Simulation summary

Within r²SCAN, HfTi₂Ta in P4/mmm, #123 is found to have an electrons per atom (filled shells, Hf 5d) of 3.1, a band centre from the Fermi level (filled shells, Hf 5d) of -1.36 eV, an electrons per atom (filled shells, Ti 3d) of 2.9, a band centre from the Fermi level (filled shells, Ti 3d) of -1.14 eV, an electrons per atom (filled shells, Ta 5d) of 4.2 and a band centre from the Fermi level (filled shells, Ta 5d) of -1.50 eV.
PrNi₂B₂C in I4/mmm, #139 was studied in r²SCAN, where its electrons per atom (filled shells, C 2p) equals 3.2 and its band centre from the Fermi level (filled shells, C 2p) equals -4.78 eV.
Within r²SCAN, Gd2ZnO4 in C2/m is found to have an electrons per atom (filled shells, O 2p) of 5.0 and a band centre from the valence band top (filled shells, O 2p) of -1.79 eV.
Within r²SCAN, Ru₄Al₃Si in R3̄m, #166 is found to have an electrons per atom (filled shells, Ru 4d) of 7.6, a band centre from the Fermi level (filled shells, Ru 4d) of -2.33 eV, an electrons per atom (filled shells, Al 3p) of 2.0, a band centre from the Fermi level (filled shells, Al 3p) of -3.94 eV, an electrons per atom (filled shells, Si 3p) of 2.6 and a band centre from the Fermi level (filled shells, Si 3p) of -4.45 eV.
Within r²SCAN, Ni₂RhPt₅ in Pbam, #55 is found to have an electrons per atom (filled shells, Ni 3d) of 8.7, a band centre from the Fermi level (filled shells, Ni 3d) of -2.13 eV, an electrons per atom (filled shells, Rh 4d) of 8.2, a band centre from the Fermi level (filled shells, Rh 4d) of -2.82 eV, an electrons per atom (filled shells, Pt 5d) of 8.9 and a band centre from the Fermi level (filled shells, Pt 5d) of -3.71 eV.
Within r²SCAN, low-temperature lawsonite CaAl₂Si₂O₇(OH)₂·H₂O in Pna2₁, #33 is found to have an electrons per atom (filled shells, O 2p) of 5.2 and a band centre from the valence band top (filled shells, O 2p) of -2.79 eV.
Y₃InC₃ in Pmma, #51 was studied in r²SCAN, where its electrons per atom (filled shells, C 2p) equals 3.2 and its band centre from the Fermi level (filled shells, C 2p) equals -3.83 eV.
Within r²SCAN, La₃Ag₂Si₄ in C2/m, #12 is found to have an electrons per atom (filled shells, La 5d) of 2.2, a band centre from the Fermi level (filled shells, La 5d) of -2.27 eV, an electrons per atom (filled shells, La 4f) of 0.2, a band centre from the Fermi level (filled shells, La 4f) of -1.85 eV, an electrons per atom (filled shells, Ag 4d) of 9.7 and a band centre from the Fermi level (filled shells, Ag 4d) of -5.61 eV.
TiAgZn₆ in Amm2, #38 was studied in r²SCAN, where its electrons per atom (filled shells, Ti 3d) equals 3.4, its band centre from the Fermi level (filled shells, Ti 3d) equals -1.39 eV, its electrons per atom (filled shells, Ag 4d) equals 9.9, its band centre from the Fermi level (filled shells, Ag 4d) equals -5.41 eV, its electrons per atom (filled shells, Zn 3d) equals 10 and its band centre from the Fermi level (filled shells, Zn 3d) equals -7.73 eV.
Cu₂V₃Sb(PO₄)₆ in P1, #1 was studied in r2SCAN+U, where its electrons per atom (filled shells, Cu 3d) equals 9.4, its band centre from the Fermi level (filled shells, Cu 3d) equals -2.32 eV, its electrons per atom (filled shells, V 3d) equals 3.0, its band centre from the Fermi level (filled shells, V 3d) equals -2.94 eV, its electrons per atom (filled shells, Sb 5s) equals 0.6 and its band centre from the Fermi level (filled shells, Sb 5s) equals -12.45 eV.
Na₁₄Al₄O₁₃ in P2₁/c, #14 was studied in r²SCAN, where its electrons per atom (filled shells, Al 3p) equals 0.8, its band centre from the valence band top (filled shells, Al 3p) equals -2.47 eV, its electrons per atom (filled shells, O 2p) equals 5.3 and its band centre from the valence band top (filled shells, O 2p) equals -1.39 eV.
K₂TiO₂Se in C2/c, #15 was studied in r²SCAN, where its electrons per atom (filled shells, K 3p) equals 6.0, its band centre from the valence band top (filled shells, K 3p) equals -13.15 eV, its electrons per atom (filled shells, Ti 3d) equals 2.2, its band centre from the valence band top (filled shells, Ti 3d) equals -3.27 eV, its electrons per atom (filled shells, O 2p) equals 4.9 and its band centre from the valence band top (filled shells, O 2p) equals -2.99 eV.